Task: estimate the r2SCAN result for the (110) surface of Ca2AuGa (space group Amm2) (9.1 Å film).
Answer: N(E) within ~0.2 eV of EF 0.653 states/eV per atom